First-principles data

| formula | symmetry | case | functional | remark | maximum zone-center phonon frequency (no LO-TO splitting) [1/cm] |
|---|---|---|---|---|---|
| orthorhombic WV3N4 | Cmm2 | - | PET-OMat-S (machine-learned potential) | without LO-TO splitting | 664 |
| Cu3VSe3Te | R3m | - | PET-OMAD-S (machine-learned potential) | without LO-TO splitting | 335 |
| monoclinic ordered In0.25Al0.75P0.5Sb0.5 | Cm | ε_biax = -1% in the (001) plane | r2SCAN | without LO-TO splitting | 434 |
| MgCd2SeSTe | Cm | - | PBEsol | without LO-TO splitting | 330 |
| Ba6InGaO10 | I-42m | +3% biaxial strain in the (001) plane | PBEsol | without LO-TO splitting | 613 |
| In4SbP3 | Pm-3m | - | GFN1-xTB (tight binding) | without LO-TO splitting | 292 |
| tetragonal ordered Cd0.2Mg0.8S0.8Se0.2 | I-4m2 | - | PBEsol | without LO-TO splitting | 391 |
| Cd4S2SeTe | I-4 | - | PBEsol | without LO-TO splitting | 273 |
| orthorhombic B3As2Sb | Imm2 | ε_biax = -2.4% in the (010) plane | PBEsol | without LO-TO splitting | 716 |
| LaAlPb | I41md | - | PBEsol | without LO-TO splitting | 315 |
| rhombohedral Sc2InC | R-3m | - | r2SCAN | without LO-TO splitting | 510 |
| monoclinic BeCd3SeTe3 | Cm | using the BeZn3SeTe3 cell parameters | r2SCAN | without LO-TO splitting | 542 |